Computed values

Within DFT-PBEsol, nickel at a coherent Σ3 (111)[1$\bar{1}$0] twin boundary in face-centered cubic copper (1.51 solute atoms per nm²) (remark: the same calculation in r2SCAN missed its lab check; the solute's site lies off the boundary plane) is found to have a segregation energy from its most stable site in bulk Cu (negative if bound) (most stable site) of 0.01 eV.